We ran r2SCAN on r2SCAN+rVV10 geometries on a surface Mo atom (bonded to O and 10 Mo, and to S of the adsorbate; 1.1 Å below the adsorbate-free surface's top heavy atom) beside reacted BuSH (split into C4H9S (on Mo) and H (on Mo)) on 0.5 ML O(3-fold hollow)/Mo(110)-(2×1) (adsorption density 0.89 nm⁻²) (remark: other products may be lower) and found that its ground-state Bader charge of Mo is 0.55 e and its Bader atomic charge q(Mo) in the core-hole final state, hole charge counted is 0.09 e.